When Ra2Mo3As3 [P-6m2] is calculated with r²SCAN+rVV10, the total magnetic moment per atom is 0.00 μ_B/atom.
We ran rev-vdW-DF2 on Bi2InPSe3 [P3m1] and found that its total magnetic moment per atom is 0.00 μ_B/atom.
When Ba₄O₁₂SnW₂ [R3̄m] is calculated with DFT-PBEsol, the total magnetic moment per atom is 0.00 μ_B/atom.
When Br₅Ca₂GaSe [P3m1] is calculated with r²SCAN+rVV10, the total magnetic moment per atom is 0.00 μ_B/atom.